Simulation summary

triclinic Sn<sub>2</sub>Ga<sub>3</sub>In<sub>2</sub> (#2) | r²SCAN | In-site V<sub>zz</sub>: 8.49 ×10²¹ V/m² | (V<sub>xx</sub> − V<sub>yy</sub>)/V<sub>zz</sub> at the In site: 0.35 | In quadrupolar coupling constant C<sub>Q</sub> (absolute value): 158 MHz | highest In NQR frequency: 26.1 MHz | Sn-site V<sub>zz</sub>: -4.46 ×10²¹ V/m² | (V<sub>xx</sub> − V<sub>yy</sub>)/V<sub>zz</sub> at the Sn site: 0.17
tetragonal CdRh<sub>2</sub>La<sub>2</sub> (#127) | r²SCAN | Cd-site V<sub>zz</sub>: 11.2 ×10²¹ V/m² | (V<sub>xx</sub> − V<sub>yy</sub>)/V<sub>zz</sub> at the Cd site: 0.00
tetragonal Ga<sub>2</sub>Pd<sub>4</sub>FeMg (#123) | r²SCAN | Pd-site V<sub>zz</sub>: 2.07 ×10²¹ V/m² | (V<sub>xx</sub> − V<sub>yy</sub>)/V<sub>zz</sub> at the Pd site: 0.37 | Pd quadrupolar coupling constant C<sub>Q</sub> (absolute value): 33.1 MHz | highest Pd NQR frequency: 9.68 MHz
CsBaHgBr5 (C2/c) | r2SCAN+rVV10 | Cs-site V<sub>zz</sub>: 5.48 ×10²¹ V/m² | (V<sub>xx</sub> − V<sub>yy</sub>)/V<sub>zz</sub> at the Cs site: 0.65 | Cs quadrupolar coupling constant C<sub>Q</sub> (absolute value): 0.455 MHz | highest Cs NQR frequency: 0.093 MHz | Ba-site V<sub>zz</sub>: -11.1 ×10²¹ V/m² | (V<sub>xx</sub> − V<sub>yy</sub>)/V<sub>zz</sub> at the Ba site: 0.22
triclinic VTaCsS<sub>5</sub> (#2) | r2SCAN+rVV10 | Cs-site V<sub>zz</sub>: -3.53 ×10²¹ V/m² | (V<sub>xx</sub> − V<sub>yy</sub>)/V<sub>zz</sub> at the Cs site: 0.89 | Cs quadrupolar coupling constant C<sub>Q</sub> (absolute value): 0.293 MHz | highest Cs NQR frequency: 0.057 MHz | Ta-site V<sub>zz</sub>: -10.9 ×10²¹ V/m² | (V<sub>xx</sub> − V<sub>yy</sub>)/V<sub>zz</sub> at the Ta site: 0.44
C16H19ClO2S (P-1) | r2SCAN+rVV10 | S-site V<sub>zz</sub>: -19.2 ×10²¹ V/m² | (V<sub>xx</sub> − V<sub>yy</sub>)/V<sub>zz</sub> at the S site: 0.34 | S quadrupolar coupling constant C<sub>Q</sub> (absolute value): 32.2 MHz | highest S NQR frequency: 16.4 MHz | Cl-site V<sub>zz</sub>: 34.9 ×10²¹ V/m² | (V<sub>xx</sub> − V<sub>yy</sub>)/V<sub>zz</sub> at the Cl site: 0.08
trigonal Ga<sub>6</sub>NiMgCa<sub>2</sub> (#164) | r²SCAN | Ga-site V<sub>zz</sub>: -5.60 ×10²¹ V/m² | (V<sub>xx</sub> − V<sub>yy</sub>)/V<sub>zz</sub> at the Ga site: 0.32 | Ga quadrupolar coupling constant C<sub>Q</sub> (absolute value): 23.2 MHz | highest Ga NQR frequency: 11.8 MHz
cubic Nb<sub>3</sub>CaBa<sub>4</sub>O<sub>12</sub> (#229) | r²SCAN | Ba-site V<sub>zz</sub>: 1.60 ×10²¹ V/m² | (V<sub>xx</sub> − V<sub>yy</sub>)/V<sub>zz</sub> at the Ba site: 0.00 | Ba quadrupolar coupling constant C<sub>Q</sub> (absolute value): 9.13 MHz | highest Ba NQR frequency: 4.57 MHz | Ca-site V<sub>zz</sub>: 0.00 ×10²¹ V/m² | Nb-site V<sub>zz</sub>: -21.3 ×10²¹ V/m²
RbTlCaF4 (I4mm) | r²SCAN | Rb-site V<sub>zz</sub>: -3.92 ×10²¹ V/m² | (V<sub>xx</sub> − V<sub>yy</sub>)/V<sub>zz</sub> at the Rb site: 0.00 | Rb quadrupolar coupling constant C<sub>Q</sub> (absolute value): 12.7 MHz | highest Rb NQR frequency: 6.33 MHz | Tl-site V<sub>zz</sub>: -12.7 ×10²¹ V/m² | (V<sub>xx</sub> − V<sub>yy</sub>)/V<sub>zz</sub> at the Tl site: 0.00
Hf2Ni2AlBi (I-42d) | r²SCAN | Hf-site V<sub>zz</sub>: 9.59 ×10²¹ V/m² | (V<sub>xx</sub> − V<sub>yy</sub>)/V<sub>zz</sub> at the Hf site: 0.97 | Hf quadrupolar coupling constant C<sub>Q</sub> (absolute value): 781 MHz | highest Hf NQR frequency: 150 MHz | Ni-site V<sub>zz</sub>: -4.98 ×10²¹ V/m² | (V<sub>xx</sub> − V<sub>yy</sub>)/V<sub>zz</sub> at the Ni site: 0.92
rhombohedral AlGa<sub>4</sub>Zn<sub>3</sub> (#166) | r²SCAN | Al-site V<sub>zz</sub>: 1.68 ×10²¹ V/m² | (V<sub>xx</sub> − V<sub>yy</sub>)/V<sub>zz</sub> at the Al site: 0.00 | Al quadrupolar coupling constant C<sub>Q</sub> (absolute value): 5.96 MHz | highest Al NQR frequency: 1.79 MHz
tetragonal Sn<sub>3</sub>AuBa (#107) | r²SCAN | Ba-site V<sub>zz</sub>: 1.68 ×10²¹ V/m² | (V<sub>xx</sub> − V<sub>yy</sub>)/V<sub>zz</sub> at the Ba site: 0.00 | Ba quadrupolar coupling constant C<sub>Q</sub> (absolute value): 9.58 MHz | highest Ba NQR frequency: 4.79 MHz